| compound | space group | system | method | remark | result |
|---|---|---|---|---|---|
| AlH(CH3) adsorbed on Al/Sc-terminated Al3Sc(111) precovered with 2.5 (MeCp) per nm² | - | slab area 2.03 × 10⁻¹⁴ cm² per cell | rev-vdW-DF2 | the surface itself rearranges; may include a further rebuilding of the surface | shortest bond from adsorbate Al to surface Sc 2.68 Å; shortest bond from adsorbate Al to surface Al 2.73 Å; shortest bond from adsorbate H to surface Sc 2.00 Å; Al-C bond length within the adsorbate 1.98 Å; C-H bond length within the adsorbate 1.10 Å; Al-H bond length within the adsorbate 1.68 Å |
| clean monoclinic WO3(001) | - | reaction NH3 → NH2* + H* (dissociative adsorption), slab model with a 1.08 nm² lateral cell | r²SCAN+rVV10 | - | length of the new H-O bond in the product 0.96 Å; length of the new N-W bond in the product 1.99 Å |
| HfF4(100) with one added HfF4 unit | - | reaction Hf* + 4 F* + 2 Ga(NMe2)3(g) → HfF2(NMe2)2(g) + 2 GaF(NMe2)2(g) at the added Hf atom (originally bonded to 6 F), 1.52 nm² cell | RPBE//r²SCAN+rVV10 | r2SCAN+rVV10 missed its lab check on which materials etch | overall reaction energy per atom removed 0.49 eV |
| V_O in amorphous In-Sn-Zn-O (In:Sn:Zn = 4:1:1 at. ratio) | - | sample of 21 electron-trapping sites, Fermi energy at the conduction band edge | HSE06 | a learned potential made the glass; not checked against measurements | share of sites whose stable charge is +2 100 % |
| reaction Ru(Me-amd)2(CO)2* → Ru(CH3NC(CH3)NCH2)(Me-amd)(CO)2* + H* on Ru(0001) precovered with 5.0 O per nm² | - | 1.59 nm² cell, Me-amd: N,N'-dimethylacetamidinate | harmonic transition-state theory on RPBE//rev-vdW-DF2 | may be too fast, as any rise to the separated fragments isn't counted | log10 of the reaction probability per collision from the gas (300 °C, if the layer doesn't block it) -20.1 |
| CuCl(110) | - | reaction Cu(TMEDA)* + Cl* → Cu vacancy + CuCl(TMEDA)(g) (TMEDA = tetramethylethylenediamine) at a top Cu atom (originally bonded to 3 Cl), 1.60 nm² cell | HSE06-D3(BJ)//r²SCAN+rVV10 | not checked against measurements; the whole slab distorted, so it may not be the real surface | desorption energy of the etch product 1.97 eV |
| 6-layer WS2 in AbA BcB AbA CaC BcB CaC stacking | - | stacking order: bottom → top, anions: uppercase | HSE06 on r²SCAN+rVV10 geometries | not checked against measurements | mean electrostatic potential at layer 2's atoms minus layer 1's (from the bottom) -41.1 mV; mean electrostatic potential at layer 3's atoms minus layer 2's (from the bottom) 49.3 mV; mean electrostatic potential at layer 4's atoms minus layer 3's (from the bottom) 49.6 mV; mean electrostatic potential at layer 5's atoms minus layer 4's (from the bottom) 48.9 mV; mean electrostatic potential at layer 6's atoms minus layer 5's (from the bottom) -54.0 mV |
| RuO4 adsorbate on Si(110) with a complete Si–H termination layer | - | molecularly adsorbed at 0.80 per nm² | r²SCAN+rVV10 | at best metastable, as a reacted form is lower in r2SCAN+rVV10; a bond of the surface opens | deformation energy of the surface 2.38 eV; deformation energy of the adsorbate 3.18 eV; interaction energy of the deformed adsorbate and surface -8.36 eV; nonlocal dispersion term of the adsorption energy -0.24 eV; zero-point energy change on adsorption 0.03 eV; highest harmonic wavenumber of the adsorbate 980 cm-1 |
| amorphous In-Zn-O with In:Zn = 1:5 | - | In atom (with a share of the trapped electrons; neighbours O at 2.15, 2.22, 2.25 and 2.49 Å; nearest metal Zn at 2.61 Å; 2.44 Å from the defect) at an O vacancy holding one H (charge -1; as H on metal; the missing O was bonded to 2 In and 2 Zn; nearest metals Zn at 1.8 Å, In at 2.3 Å, In at 2.4 Å, Zn at 2.7 Å and Zn at 3.6 Å) | HSE06 ΔSCF on r²SCAN geometries | not checked against measurements; a learned potential made the glass; it may ionize in a larger cell; metals trap two of the electrons, and in HSE06 such forms are almost never as stable as charge +1; without the cell's charged background, about 0.2 eV higher per unit of positive charge | core-level In 3d binding-energy shift (relative to its element's mean in the defect-free film) -0.63 eV |
| amorphous SiO2 between TiN(001) electrodes with 1.7 more O per nm² | - | Si atom (bonded to 3 O at 1.61 to 1.71 Å and 1 Si at 2.46 Å; 1.5 Å from the defect's centre; 3.0 Å into the amorphous SiO2 from the electrode's outer plane) at an O vacancy (3.9 Å into the amorphous SiO2 from the electrode's outer plane) in a stack | LAK ΔSCF on r²SCAN geometries | atoms' shifts narrowly missed their lab check; one small model of the interface; the oxide's binding energies are probably too high | core-level Si 2p binding energy (from the Fermi level, calibrated to one measured line) 102.70 eV |
| m-zirconium oxide | - | substitutional Si impurity at the Zr site paired with a substitutional Ge impurity at the Zr site, charge +1, spin 1/2, about C1 symmetry, nucleus: O with 3 Zr at 2.12 to 2.25 Å and 1 O at 2.14 Å, with the most spin | HSE06 | - | isotropic ¹⁷O hyperfine coupling a -79.0 MHz; axial ¹⁷O hyperfine coupling b (A∥ = a + 2b) -91.8 MHz; quadrupole coupling eQVzz/h of ¹⁷O -8.56 MHz; field-gradient asymmetry η 0.06; net spin on the atom (in its Voronoi cell) 0.575 electrons; net s spin on the atom (in its PAW sphere) 0.014 electrons |
| MgO | Fm-3m | Pb on Mg's site, charge 0, atom: Mg with 6 O at 1.95 to 2.13 Å, 4.3 Å from the defect | HSE06 ΔSCF on r²SCAN geometries | such values missed their lab check, which had only other elements; the frozen core may make Mg's shifts 10 to 20% too large | core-level Mg 2p binding-energy shift (relative to the perfect crystal) -0.38 eV |
| CH3I adsorbed on tetragonal MoSi2(110) with mixed Mo/Si termination | - | - | r²SCAN+rVV10//rev-vdW-DF2 | the same calculation in rev-vdW-DF2 missed its lab check on binding energies | harmonic free energy of adsorption at 10 Pa (200 °C) 0.07 eV; harmonic free energy of adsorption at 10 Pa (300 °C) 0.29 eV; harmonic free energy of adsorption at 10 Pa (400 °C) 0.51 eV |
| formation of RuH(SH)(CO)3 from Ru(CO)3 and H2S by gas-phase oxidative addition | - | - | ωB97X-D3(BJ) | - | Hirshfeld charge on the Ru in the first reactant 0.20 e; S-H distance (reacting bond in the second reactant) 1.34 Å; S-H Mayer bond order (reacting bond in the second reactant) 0.99; Hirshfeld charge on the S in the second reactant -0.13 e |
| interfacial Co in the Mo(110)/N-TiN(111) coincidence interface (N-terminated TiN) | - | one impurity atom per 0.98 nm², near-coincidence match of 14:13 surface cells, in-plane rotation 0.8°, misfit accommodated by straining TiN 0.2% and -2.7% | PBEsol | the same calculation in r2SCAN missed its lab check; an idealized interface, with no sites tried inside the TiN; the fracture surfaces are metastable | Rice-Wang change in the work of separation per solute atom (negative if embrittling) (solute on the TiN fracture surface) -1.15 eV |
| the gas-phase ligand exchange Rh(acac)(cod) + AlH(CH3)2 → RhH(cod) + Al(acac)(CH3)2 | - | acac: acetylacetonate, cod: 1,5-cyclooctadiene | collision theory for hard spheres 5 Å across | not checked against measurements; no saddle was found, and the real rate may be far lower; one step's saddle wasn't found in DFT; the pair may be trapped as a complex | log10 of an upper bound on the rate constant in cm³ molecule⁻¹ s⁻¹ (100 °C, high-pressure limit) -9.5; log10 of an upper bound on the rate constant in cm³ molecule⁻¹ s⁻¹ (200 °C, high-pressure limit) -9.4; log10 of an upper bound on the rate constant in cm³ molecule⁻¹ s⁻¹ (300 °C, high-pressure limit) -9.4; log10 of an upper bound on the rate constant in cm³ molecule⁻¹ s⁻¹ (400 °C, high-pressure limit) -9.4 |
| α-cristobalite SiO2(101) with 4.9 single silanols per nm² | - | band of the rock of CH3 bonded to C (mixed with the rock of CH2 bonded to C and O; the highest in wavenumber of 3 such; 3 modes per cell) at the reacting site after the step O-H* + Hf(OEt)4 → O-Hf(OEt)3* + EtOH, 1.6 nm² cell | PBEsol | not checked against measurements; the product may have lower forms; rough, from few k-points | infrared intensity (per cell, summed over both in-plane directions) 290 km/mol |
| amorphous In-Ga-O with In:Ga = 1:5 | - | O atom (neighbours Ga at 1.79 Å (which has 4 O), Ga at 1.82 Å (4 O); 3.7 Å from the defect) at an O vacancy (charge +2; the missing O was bonded to 4 Ga; nearest metals Ga at 2.2 Å, Ga at 2.2 Å, Ga at 2.5 Å, Ga at 2.7 Å and Ga at 3.5 Å), broadened by 1 eV, energy scale aligned to the experimental peak of ZnO | LAK with a full core hole on r²SCAN geometries | not checked against measurements; a learned potential made the glass | peak cross-section of the O K-edge absorption (1st of 4 peaks) 1.03 Mb; peak cross-section of the O K-edge absorption (2nd of 4 peaks) 0.86 Mb; peak cross-section of the O K-edge absorption (3rd of 4 peaks) 0.35 Mb; peak cross-section of the O K-edge absorption (4th of 4 peaks) 0.35 Mb |
| MgZn3Se4 | P-43m | interstitial Si, an ordered alloy | DD-RSH-CAM | a lower state may be missing; a charge may not be stable; this method missed its lab check | transition level above valence band (-1/-2) 3.35 eV; transition level below conduction band (-1/-2) 0.02 eV |
| silicon–carbon bond scission by the HF2⁻ ion in water for SiC or SiCO modeled as the cluster SiF3-C(SiH3)3 | - | explicit solvation by 3 further H2O, 1 mol dm⁻³ etchant, by an associative mechanism | B3LYP-D4/C-PCM | this method missed its lab check; rough, as its top isn't a saddle | Gibbs energy rise at 25 °C (between the two points that set ωB97M-V's barrier) 102.2 kJ/mol |
| diamond-cubic Ge | Fd-3m | C on Ge's site next to P on Ge's site, net spin 1 μB at charge 0 and 0 μB at charge -1 | HSE06 | the pair isn't bound at some charges; such values missed their lab check | emission width at 0 K (hole capture at charge -1) 0.13 eV |
| a-GeS2 | - | one CO molecule, most stable site in a single supercell, center 3.3 Å from the nearest unperturbed host atom, shortest guest–host distance d(C–S) = 3.17 Å | rev-vdW-DF2 on r²SCAN+rVV10 geometries | not checked against measurements; a learned potential made the glass | solution energy (from the free gas, negative if bound) -0.25 eV |
| ordered Ga0.875Al0.125As | F-43m, #216 | substitutional Re impurity at the Al site, alloy with ordered site occupancies | DD-RSH-CAM | - | highest stable charge 1 e |
| H2O* + Cl* → HCl* + OH* on Mo(110) (5.3 Cl/nm² precoverage) | - | slab area 1.12 × 10⁻¹⁴ cm² per cell | rev-vdW-DF2 | this method missed its lab check on clean surfaces' barriers; an adsorbed state may be short-lived; the saddle has no imaginary mode on a rigid slab; the layer rearranges into a higher form than its reference, and a lower one may exist | reverse activation barrier from the separately adsorbed products 0.22 eV |
| amorphous Ga-Zn-O with Ga:Zn = 1:5 | - | Zn atom (bonded to 4 O; 3.78 Å from the defect) (the higher in coupling of 2 such) at an O vacancy (charge +2; the missing O was bonded to 1 Ga and 2 Zn; nearest metals Zn at 2.0 Å, Zn at 2.7 Å, Ga at 2.7 Å, Zn at 2.8 Å and Zn at 3.0 Å) | r2SCAN | such values missed their lab check; a learned potential made the glass; includes a lasting rearrangement of the glass | quadrupole coupling C_Q of ⁶⁷Zn 16.2 MHz; field-gradient asymmetry η 0.20 |
| N dangling bond (backed by two Si) with Se in place of the N near the interface of SiO2 on Si3N4 | - | distance from interface 1 into the amorphous Si3N4: 4.4 Å | TASK | one site in one model; the glass itself may hold the carrier; the same calculation in HSE06 missed its lab check | transition level above valence band of amorphous Si3N4 (+1/0) 0.27 eV |
| cubic diamond (carbon) | - | Na on a lattice site, charge 0, spin 3/2, about Td symmetry, nucleus: C with 4 C at 1.52 to 1.54 Å, 3.67 Å from the atom with the most spin, mean of 12 alike | r²SCAN on HSE06 geometries | in a test radical the isotropic part was over 25% off the all-electron value | isotropic ¹³C hyperfine coupling a 2.64 MHz; axial ¹³C hyperfine coupling b (A∥ = a + 2b) 0.53 MHz |
| GaAs (gallium(III) arsenide) | - | substitutional S impurity at the As site paired with a Ga-on-As antisite, charge +1, spin 1, about Cs symmetry, nucleus: As with 4 Ga at 2.45 to 2.47 Å, 4.02 Å from the atom with the most spin, mean of 2 alike | HSE06 | the ground state is unsure | quadrupole coupling eQVzz/h of ⁷⁵As 16.9 MHz; field-gradient asymmetry η 0.71; net spin on the atom (in its Voronoi cell) 0.065 electrons; net s spin on the atom (in its PAW sphere) 0.002 electrons; net p spin on the atom (in its PAW sphere) 0.036 electrons; net d spin on the atom (in its PAW sphere) 0.001 electrons |
| amorphous In-Ga-O with In:Ga = 2:1 | - | In atom (bonded to 5 O and 1 H; to 5 O without the defect; 2.28 Å from the defect) at interstitial H (charge -1; as H on metal; nearest metals Ga at 1.6 Å, In at 2.3 Å, In at 2.9 Å, In at 3.5 Å and In at 3.6 Å) | r2SCAN | not checked against measurements; a learned potential made the glass; usually not the lowest form at this charge; includes a lasting rearrangement of the glass; without the cell's charged background, about 0.2 eV higher per unit of positive charge; with the core hole its sign may differ | initial-state In 1s binding-energy shift (relative to its element's mean in the defect-free film) 0.19 eV; initial-state In 1s binding-energy shift (relative to the same atom without the defect) 0.16 eV |
| the reaction Si2H6* → SiH3SiH2* + H* on Si-terminated CoSi2(111) precovered with 1.8 PF3 per nm² | - | 1.12 nm² cell | harmonic transition-state theory on optB88-vdW//rev-vdW-DF2 | the same calculation in rev-vdW-DF2 missed its lab check on clean surfaces' barriers; the barrier may be far too high, as the top wasn't joined to the reactant; any barrier to entering the layer is left out; no saddle, as the path falls straight to the products | log10 of the reaction probability per collision from the gas (300 °C, if the layer doesn't block it) -2.5 |
| InAl7N8 | Cm | Pd on In's site, an ordered alloy | HSE06 | less sure for a partly filled d or f shell; the host's gap may be too narrow | transition level above valence band (+1/0) 1.05 eV; transition level below conduction band (+1/0) 3.49 eV; transition level above valence band (0/-1) 2.54 eV; transition level below conduction band (0/-1) 2.00 eV; transition level above valence band (-1/-2) 3.44 eV; transition level below conduction band (-1/-2) 1.10 eV |
| In-doped antipolar orthorhombic Pbca ZrO2 with 6.25% In on the cation sites and 1.56% charge-compensating O vacancies on the O sites | - | epitaxial constraint: polar phase (001), biaxial strain -2%, orientation of lowest energy for this phase, 1 SQS, Zr30In2O63 | HSE06 on r²SCAN+rVV10 geometries | not checked against measurements | calculated band gap (counting any defect levels) 4.96 eV |